Computed values

Calculations on CaB2O3F2 (P31m) with DFT-PBE yield a net magnetic moment μ of 0.00 μB/atom.